Calculated properties

Within rev-vdW-DF2, NiCp(NO) adsorbed on Al-terminated NiAl(100) (remark: an adsorbate's ring lies on the surface, and has nearly left its metal) is found to have a Ni-N bond length of the adsorbed species of 1.83 Å, a Ni-O bond length of the adsorbed species of 2.13 Å and a N-O bond length of the adsorbed species of 1.48 Å.